Within r2SCAN+rVV10, B3P2N (space group Cmcm) is found to have a mean separation ⟨d⟩ between phosphorus and its 3 closest neighbors of 1.863 Å.

Within r2SCAN meta-GGA, B3AlNAsP2 (space group Pm, No. 6) is found to have a mean separation ⟨d⟩ between phosphorus and its 3 closest neighbors of 1.990 Å and a mean separation ⟨d⟩ between arsenic and its 3 closest neighbors of 2.028 Å.

Within r2SCAN+D3(BJ), Ag2Au2AsP3O8 (space group Pm, No. 6) is found to have a mean separation ⟨d⟩ between phosphorus and its 3 closest neighbors of 1.629 Å and a mean separation ⟨d⟩ between arsenic and its 3 closest neighbors of 1.764 Å.

Within r2SCAN meta-GGA, Ca2Zn2AsPH2 (space group Cm, No. 8) is found to have a mean separation ⟨d⟩ between phosphorus and its 3 closest neighbors of 2.405 Å and a mean separation ⟨d⟩ between arsenic and its 3 closest neighbors of 2.481 Å.

Ge3As2P (space group C2/m, No. 12) was studied in HSE06+D3, where its mean separation ⟨d⟩ between phosphorus and its 3 closest neighbors equals 2.349 Å.

Within HSE06+D3, P2Se3 (space group C2/m, No. 12) is found to have a mean separation ⟨d⟩ between phosphorus and its 3 closest neighbors of 2.384 Å.